Calculated properties

crystal & space group & system & theory & average volume per atom [Å³ per atom] \\
\hline
rhombohedral intermetallic CrRuCo4Al2 & R-3m, no. 166 & - & SevenNet-0 (machine-learned potential) & 11.9 \\
orthorhombic intermetallic CoPdNi3 & Imm2, no. 44 & ε_[001] = +2.4%, uniaxial & EAM (force field) & 11.9 \\
cubic intermetallic Pd3In & Pm-3m, no. 221 & +1.2% biaxial strain parallel to (110) & r2SCAN meta-GGA & 16.3 \\
rhombohedral LiRuSe3 (lithium ruthenium selenide) & R-3, no. 148 & - & DFT (PBEsol) & 19.1 \\